First-principles data

Within r²SCAN, Ba₂(BO₃)Br (P3̄m1, trigonal) is found to have a volume of 21.0 Å³/atom. Ca4N2S (Cmcm) was studied in r²SCAN, where its volume equals 18.9 Å³/atom.